Computed values

GaP (gallium phosphide), N on the P site, charge 0, Td symmetry by PBEsol at r2SCAN's lattice → N–Ga separation averaged over 4 neighbours of the defect's nitrogen atom (64-site supercell, single-k-point sampling) 2.062 Å
GaAs (gallium arsenide), N on the As site, charge 0, Td symmetry by HSE06 at r2SCAN's lattice → N–Ga separation averaged over 4 neighbours of the defect's nitrogen atom (64-site supercell, single-k-point sampling) 2.076 Å